Simulation summary

compound & system & method & longest I-Si bond length in the adsorbate [Å] & Si-H bond length of the adsorbed species [Å] \\
\hline
SiH$_2$I$_2$ on the Si-terminated (112) surface of tetragonal WSi$_2$ bearing 4.8 CH$_3$ species per nm² & 1.24 nm² of surface per periodic cell & rev-vdW-DF2 & 2.46 & 1.49 \\